Computed values

At the r²SCAN on HSE06 geometries level, Ti(Hf)-Li(i) in m-hafnium dioxide (charge 0, spin 1/2, about C1 symmetry, nucleus: O with 2 Hf at 2.04 to 2.12 Å, 1 Li at 2.10 Å and 1 Ti at 2.12 Å, 2.12 Å from the atom with the most spin) (remark: in a test radical the isotropic part was over 25% off the all-electron value) shows an isotropic hyperfine interaction with the oxygen-17 nucleus of -0.35 MHz and an A_dip(¹⁷O) (A∥ = A_iso + 2A_dip) of -2.37 MHz.